Calculated properties

SevenNet-l3i5+D3(BJ) (machine-learned potential) gives triclinic TeSe<sub>8</sub> (space group P1, No. 1) (remark: doubtful: it relaxed to a cell whose proportions differ from the given one's by over 8%) a S-wave velocity of the polycrystalline material of 1.363 km/s and a Debye temperature from elastic wave velocities of 153.9 K. DFT-PBEsol gives triclinic RbAuI<sub>2</sub>Br (space group P-1, No. 2) (remark: doubtful) a calculated E<sub>g</sub> of 0.27 eV. DFT-PBEsol gives the (100) monoclinic gallium niobate surface (space group C2/m, No. 12) (t<sub>film</sub> = 11.9 Å) an average nearest-neighbour interatomic distance of 1.890 Å, a film thickness measured between the outermost atomic centers of 10.47 Å and a shortest interatomic distance d<sub>min</sub> of 1.782 Å. DFT (LDA) gives Ti<sub>In</sub> in rhombohedral NaInSe<sub>2</sub> (space group R-3m, No. 166) (Ti doping level: 25%) (remark: doubtful) a M<sub>tot</sub> per cell of 0.486 μ_B and a maximum spin magnetic moment on a single atom of 0.402 μ_B. Experiment gives SiO2 (phase not stated) an electron affinity of 0.9 eV. TPSS gives the (001) alpha-cristobalite silica surface (t<sub>film</sub> = 8.9 Å) an E<sub>vac</sub> − E<sub>CBM</sub> of 4.03 eV. DFT-PBEsol gives tetragonal Fe<sub>2</sub>CoNi (space group P4/mmm, No. 123) a magnetic moment per atom of 1.97 μ_B/atom. DFT-r2SCAN predicts that the (11-20) trigonal InAl<sub>2</sub>AsSb<sub>2</sub> surface (space group P3m1, No. 156) (t<sub>film</sub> = 8.7 Å) (remark: doubtful: it includes the strain energy of another functional's geometry) has a specific surface energy of 0.50 J/m^2. DFT-PBE predicts that neutral V<sub>Ni</sub> in rhombohedral NiFe (space group R-3m, No. 166) (32-site supercell) has a mean outward relaxation of the nearest neighbours around the defect of -0.023 Å and a largest host-atom relaxation distance of 0.039 Å. PBE+D3(BJ) predicts that a sheet of hexagonal Al<sub>2</sub>SeS (space group P6<sub>3</sub>mc, No. 186) (3-layer slab) has an average nearest-neighbour interatomic distance of 2.385 Å, a vertical distance between the top and bottom atoms of 20.88 Å and a mean interlayer spacing ⟨d⟩ of 8.028 Å. PBE+D3(BJ) gives monoclinic CdZnCl<sub>4</sub> (space group C2/m, No. 12) a Voigt–Reuss–Hill shear modulus of 11.50 GPa and a Young's modulus (Voigt–Reuss–Hill average) of 29.73 GPa. DFT-PBEsol gives the (100) tetragonal LaSi<sub>2</sub>TaO<sub>8</sub> surface (space group I-4m2, No. 119) (t<sub>film</sub> = 6.9 Å) a specific surface energy of 0.54 J/m^2. PET-OMat-S (machine-learned potential) gives neutral V<sub>Bi</sub> (site 2 of 2) in rhombohedral PbBi<sub>2</sub>TiO<sub>6</sub> (space group R3, No. 146) (relative to the pure elements, supercell of 30 atoms) an E<sub>f</sub> of 3.79 eV.